DFT results

crystal, case, functional, remark, initial-state Bader charge of Ru (no core hole) [e], "final-state partial charge on Ru from Bader analysis, including the charge of the core hole [e]"
"Ru(0001)-p(2×2)-O (θ = 1/4, hcp sites)", "surface Ru atom (bonded to H, O and 9 Ru; 1.1 Å below the adsorbate-free surface's top heavy atom; one of 2 alike) beside reacted SiH3(NiPr2) (split into C6H14NSi (on O and Ru) and 3 × H (on Ru)), coverage 0.99 per nm²", r²SCAN on r²SCAN+rVV10 geometries, other products may be lower, 0.27, -0.05